Computed values

wurtzite-structure AlN with 16.7% of its cation sites occupied by La ((0001) film, +3% biaxial strain, one Al40La8N48 SQS) was studied in r²SCAN+rVV10 (remark: this method missed its lab check), where its electromechanical coupling factor kt² equals 8.2 %.

Within LDA, wurtzite AlN with Mg on 2.08% of the cation sites and O on 2.08% of the anion sites (stress-free, one quasi-random Al47MgN47O cell) (remark: the same calculation in r2SCAN+rVV10 missed its lab check) is found to have an electromechanical coupling factor kt² of 8.3 %.

wurtzite AlN co-doped with Mg (16.7% of cation sites) and Hf (16.7% of cation sites) ((0001) film, +2% biaxial strain, one Al32Mg8Hf8N48 SQS) was studied in LDA (remark: the same calculation in r2SCAN+rVV10 missed its lab check), where its electromechanical coupling factor kt² equals 36.5 %.

Within r²SCAN+rVV10, wurtzite-structure AlN with 8.33% of its cation sites occupied by B ((0001) film, -3% biaxial strain, one Al44B4N48 SQS) (remark: this method missed its lab check) is found to have an electromechanical coupling factor kt² of 1.2 %.

wurtzite GaN with Sr on 12.5% of the cation sites and Ti on 12.5% of the cation sites (stress-free, one quasi-random Ga36Sr6Ti6N48 cell) was studied in GGA-PBEsol (remark: not checked against measurements), where its electromechanical coupling factor kt² equals 2.3 %.

wurtzite-structure Al0.67Sc0.33N with 16.7% of its cation sites occupied by B ((0001) film, +3% biaxial strain, one Al24Sc16B8N48 SQS) was studied in GGA-PBEsol (remark: the same calculation in r2SCAN+rVV10 missed its lab check), where its electromechanical coupling factor kt² equals 26.9 %.

w-GaN with Zn at 12.5% of the metal sites and charge-balancing vacancies at 4.17% of the N sites (unstressed, disorder represented by a single Ga42Zn6N46 quasirandom cell) was studied in r²SCAN (remark: not checked against measurements), where its electromechanical coupling factor kt² equals 1.6 %.

Within GGA-PBEsol, Al0.75Sc0.25N (wurtzite), Si content 6.25% of cation sites, compensating cation vacancies 2.08% of cation sites ((0001) film, -2% biaxial strain, one Al32Sc12Si3N48 SQS) (remark: the same calculation in r2SCAN+rVV10 missed its lab check) is found to have an electromechanical coupling factor kt² of 9.6 %.

wurtzite AlN:Sc with 50% cation substitution and Sc columns running along the c axis (unstrained Al24Sc24N48 supercell) was studied in LDA (remark: the same calculation in r2SCAN+rVV10 missed its lab check; functionals disagree widely), where its electromechanical coupling factor kt² equals 49.7 %.

wurtzite-structure ZnO with 4.17% of its cation sites occupied by Sr (unstressed, disorder represented by a single Zn46Sr2O48 quasirandom cell) was studied in r²SCAN (remark: not checked against measurements), where its electromechanical coupling factor kt² equals 8.6 %.

Within r²SCAN, wurtzite-structure ZnO with 8.33% of its cation sites occupied by Ca ((0001) film, +2% biaxial strain, one Zn44Ca4O48 SQS) (remark: not checked against measurements) is found to have an electromechanical coupling factor kt² of 18.1 %.

P6_3mc BeO (σ = 0) was studied in GGA-PBEsol (remark: not checked against measurements), where its electromechanical coupling factor kt² equals 0.4 %.

Within r²SCAN+rVV10, wurtzite AlN with Ca on 4.17% of the cation sites and Ti on 4.17% of the cation sites (stress-free, one quasi-random Al44Ca2Ti2N48 cell) (remark: this method missed its lab check) is found to have an electromechanical coupling factor kt² of 8.1 %.

Within r²SCAN+rVV10, wurtzite-structure Al0.67Sc0.33N with 8.33% of its cation sites occupied by Y ((0001) film, -1% biaxial strain, one Al28Sc16Y4N48 SQS) (remark: this method missed its lab check) is found to have an electromechanical coupling factor kt² of 17.0 %.

Within r²SCAN, wurtzite GaN with Ca on 16.7% of the cation sites and Ti on 16.7% of the cation sites ((0001) film at 0% biaxial strain, one quasi-random Ga32Ca8Ti8N48 cell) (remark: not checked against measurements) is found to have an electromechanical coupling factor kt² of 3.5 %.

wurtzite AlN with Sr on 4.17% of the cation sites and Ti on 4.17% of the cation sites (stress-free, one quasi-random Al44Sr2Ti2N48 cell) was studied in HSE06 (remark: the same calculation in r2SCAN+rVV10 missed its lab check), where its electromechanical coupling factor kt² equals 7.9 %.

arsenic-substituted Al0.67Sc0.33N in the wurtzite structure at an anion-site concentration of 4.17% (unstressed, disorder represented by a single Al32Sc16N46As2 quasirandom cell) was studied in r²SCAN+rVV10 (remark: this method missed its lab check), where its electromechanical coupling factor kt² equals 13.1 %.

wurtzite ZnO with Mg on 66.7% of the cation sites ((0001) film at -3% biaxial strain, one quasi-random Mg32Zn16O48 cell) was studied in LDA (remark: not checked against measurements), where its electromechanical coupling factor kt² equals 8.6 %.

Within HSE06, wurtzite GaN co-doped with Mg (25% of cation sites) and Ti (25% of cation sites) (unstressed, disorder represented by a single Ga24Mg12Ti12N48 quasirandom cell) (remark: not checked against measurements) is found to have an electromechanical coupling factor kt² of 5.6 %.

wurtzite-structure ZnO with 25% of its cation sites occupied by Ca ((0001) film, +1% biaxial strain, one Zn36Ca12O48 SQS) was studied in r²SCAN (remark: not checked against measurements), where its electromechanical coupling factor kt² equals 21.3 %.

Within r²SCAN+rVV10, wurtzite AlN co-doped with Ca (25% of cation sites) and Ta (12.5% of cation sites) (unstressed, disorder represented by a single Al30Ca12Ta6N48 quasirandom cell) (remark: this method missed its lab check) is found to have an electromechanical coupling factor kt² of 22.0 %.

Within HSE06, selenium-substituted ZnO in the wurtzite structure at an anion-site concentration of 8.33% (unstrained Zn48O44Se4 supercell) (remark: not checked against measurements) is found to have an electromechanical coupling factor kt² of 6.2 %.

wurtzite Al0.75Sc0.25N co-doped with Ca (4.17% of cation sites) and Hf (4.17% of cation sites) (unstressed, disorder represented by a single Al32Sc12Hf2Ca2N48 quasirandom cell) was studied in r²SCAN+rVV10 (remark: this method missed its lab check), where its electromechanical coupling factor kt² equals 16.9 %.

Within LDA, wurtzite AlN co-doped with Ca (4.17% of cation sites) and Hf (4.17% of cation sites) (unstressed, disorder represented by a single Al44Ca2Hf2N48 quasirandom cell) (remark: the same calculation in r2SCAN+rVV10 missed its lab check) is found to have an electromechanical coupling factor kt² of 10.7 %.